compound, symmetry, system, functional, remark, V/N [Å³/atom]
Pd3Ag2AuO6, No. 10, -, PBEsol+U, -, 13.4
Zr5Zn, No. 189, -, PBEsol, -, 20.9
GeGa2O4, Ama2, +1% biaxial strain in the (010) plane, PBEsol, -, 14.7
Mg2NiCu, Fm-3m, -, EAM (force field), -, 16.9
Sr5CaGe2O2, No. 139, -, HSE06, -, 24.9
Nd2Ir3Pt, No. 166, -, PBEsol, doubtful, 18.0
CdZn3O4, R3m, -, r2SCAN, -, 12.8
InAlP2, No. 122, "(001) biaxial strain, ε = +1.5%", r2SCAN, -, 23.2
BaLaTe2, No. 166, "(0001) biaxial strain, ε = +1%", SevenNet-0 (machine-learned potential), -, 39.5
Sc2TeSe, No. 187, uniaxial strain ε = +4.5% along [0001], r2SCAN, -, 23.3
Ga2BN2P, Imm2, -, HSE06, -, 11.6
BaCu2Ga, No. 166, -, SCAN, -, 22.1
In4N2PAs, No. 8, -, r2SCAN, -, 20.9
K2ZrBr5I, I4mm, -, HSE06, -, 37.8
In2SnS, I-42d, -, PET-OMAD-S (machine-learned potential), -, 30.5
PbCd4Te5, No. 44, -, LDA, -, 35.5